First-principles data

AM05 run on Cd3HgSb4As2P2 (space group Cm) finished: formation energy from the elements = 0.1 eV atom⁻¹
HSE06 run on Fe2NiTe3 (space group R-3c) finished: formation energy from the elements = 0.2 eV atom⁻¹
LDA run on Zr3Pt3Ge2C (space group I-4m2) finished: formation energy from the elements = -0.5 eV atom⁻¹
LDA run on Ru2Cu3 (space group I4/mmm) finished: formation energy from the elements = 0.3 eV atom⁻¹
r²SCAN+rVV10 run on GeHf3C3Sn (space group Pmm2) finished: formation energy from the elements = -0.1 eV atom⁻¹
r²SCAN+D3(BJ)-ATM run on BiTaO4 (space group Pnc2) (remark: doubtful: it includes the strain energy of another functional's geometry) finished: formation energy from the elements = -2.4 eV atom⁻¹
AM05 run on Au2AgCuIn2 (space group C2) (remark: doubtful: it includes the strain energy of another functional's geometry) finished: formation energy from the elements = -0.1 eV atom⁻¹
SG4 run on Ca2RhCuN (space group P4/mmm) finished: formation energy from the elements = -0.4 eV atom⁻¹
PBEsol run on YCuS2 (space group P2/m) finished: formation energy from the elements = -1.4 eV atom⁻¹
LDA run on CdTa2O6 (space group Imm2) (remark: doubtful: it includes the strain energy of another functional's geometry) finished: formation energy from the elements = -2.8 eV atom⁻¹
PBEsol run on CaZnGe2 (space group R-3m) finished: formation energy from the elements = -0.2 eV atom⁻¹
r²SCAN+SOC run on HgCd3S3Te (space group R3m) (remark: doubtful: it includes the strain energy of another functional's geometry) finished: formation energy from the elements = -0.6 eV atom⁻¹
PET-OMat-S+D3(BJ) (machine-learned potential) run on CaSr3S4 (space group Cmmm) finished: formation energy from the elements = -2.3 eV atom⁻¹
LDA run on W2V2SSe7 (space group P3m1) (remark: doubtful: it includes the strain energy of another functional's geometry) finished: formation energy from the elements = -0.7 eV atom⁻¹
r2SCAN run on CaCdBi (space group I4/mmm) finished: formation energy from the elements = -0.6 eV atom⁻¹
r²SCAN+D3(BJ) run on K2Li2Cd2Se3S (space group C2) finished: formation energy from the elements = -1.2 eV atom⁻¹
RPA@r²SCAN run on VCr3W2 (space group Amm2) finished: formation energy from the elements = 0.0 eV atom⁻¹
r2SCAN run on InAlSb2 (space group Pmmn) finished: formation energy from the elements = 0.0 eV atom⁻¹
r2SCAN run on CdZr (space group P4/nmm) finished: formation energy from the elements = -0.1 eV atom⁻¹
HSE06 run on SrMnIrP2 (space group I-4m2) finished: formation energy from the elements = -0.5 eV atom⁻¹
PBEsol run on BaSnS3 (space group C2/m) finished: formation energy from the elements = -1.1 eV atom⁻¹
mBEEF run on Nb3C2 (space group P4/mbm) finished: formation energy from the elements = -0.2 eV atom⁻¹
r²SCAN+D3(BJ)-ATM run on TaCu (space group P-6m2) finished: formation energy from the elements = 0.3 eV atom⁻¹
r2SCAN run on Al3P2N (space group P-4m2) finished: formation energy from the elements = -0.8 eV atom⁻¹
RPA@r²SCAN run on VS (space group P-6m2) finished: formation energy from the elements = -1.1 eV atom⁻¹ [experimental value: VS (B8, P63/mmc): formation enthalpy -188 kJ/mol, or -0.974 eV/atom (298 K)]
HSE06 run on V5Mo3 (space group P4/mmm) finished: formation energy from the elements = -0.1 eV atom⁻¹
r2SCAN run on ScSbV2O8 (space group P2) finished: formation energy from the elements = -2.5 eV atom⁻¹
LAK run on NaRhTe2 (space group R-3m) finished: formation energy from the elements = -0.6 eV atom⁻¹
PET-OMat-S (machine-learned potential) run on Ga2STe2 (space group Imm2) finished: formation energy from the elements = -0.4 eV atom⁻¹
r2SCAN run on Y2IrRh (space group Fm-3m) finished: formation energy from the elements = -0.9 eV atom⁻¹
PBEsol run on CaCo2As2 (space group P-3m1) finished: formation energy from the elements = -0.6 eV atom⁻¹
r2SCAN run on CdCu3O4 (space group R3m) finished: formation energy from the elements = -0.6 eV atom⁻¹